compound & system & method & remark & ¹⁷O QCC (C_Q) [MHz] \\
\hline
InGaZnO₄ in the amorphous state & O atom (bonded to 2 In and 2 Ga; 3.23 Å from the defect) at an O vacancy (charge +2; the missing O was bonded to 2 In, 1 Ga and 1 Zn; nearest metals Ga at 2.2 Å, Zn at 2.4 Å, In at 2.4 Å, In at 3.0 Å and Zn at 3.4 Å) & HSE06 on r2SCAN geometries & such values missed their lab check; a learned potential made the glass & 3.24 \\